DFT results

Task: estimate the DD-PBE0 on HSE06 geometries result for interstitial H next to interstitial N in wurtzite GaN (P63mc) (charge +1, spin 1/2, about C1 symmetry, nucleus: Ga with 4 N at 1.90 to 1.94 Å, 1.92 Å from the atom with the most spin).
Answer: ⁶⁹Ga quadrupole coupling constant 24.4 MHz and N↑ − N↓ in the atom's Voronoi cell -0.004 electrons